DFT results

At the transition-state theory on r2SCAN+rVV10 level, aniline adsorbed on amorphous Al2O3 film surface with an areal OH density of 7.2/nm² (1.11 nm² surface unit cell) (remark: not checked against measurements; one patch of a glass that a learned potential made; the slab has a lower form) shows an E_a(molecular desorption, 250 °C) in the Arrhenius rate law of 1.31 eV, a lg(A/s⁻¹) for desorption of the undissociated molecule, T = 250 °C of 18.0, a log10 of the molecular desorption rate constant in s⁻¹ at 150 °C of 2.4, a log10 of the molecular desorption rate constant in s⁻¹ at 250 °C of 5.4, a log10 of the molecular desorption rate constant in s⁻¹ at 350 °C of 7.4 and a log10 of the molecular desorption rate constant in s⁻¹ at 450 °C of 8.9.